DFT results

We ran HSE06 on Co₂ClI₅ (space group Amm2, orthorhombic) (cell parameters taken from V₂ClI₅) and found that its calculated band gap is 1.47 eV.

When Na₄CdAs₂ (space group R3̄m, rhombohedral) ((0001) biaxial strain, ε∥ = +2.4%, ε⊥ = 0) is calculated with HSE06, the calculated band gap is 0.97 eV.

When Y₂GaAlN₄ (space group C2/m, monoclinic) is calculated with HSE06, the calculated band gap is 2.17 eV.

When Pd₃Al (space group Pm3̄m, cubic) is calculated with optB88-vdW, the calculated band gap is 0.00 eV.

When TiMoRu₂ (space group P4/mmm, tetragonal) ((100)-plane biaxial strain: +0.8%) is calculated with AM05, the calculated band gap is 0.00 eV.

We ran HSE06 on NaHoO2 (space group R-3m) and found that its calculated band gap is 5.24 eV.

When Rh₅GaAs (space group P4/mmm, tetragonal) is calculated with HSE06, the calculated band gap is 0.00 eV.

We ran rev-vdW-DF2 on MoW₂Se₃Te₃ (space group P3m1, trigonal) (at a pressure of 4 GPa) and found that its calculated band gap is 0.00 eV.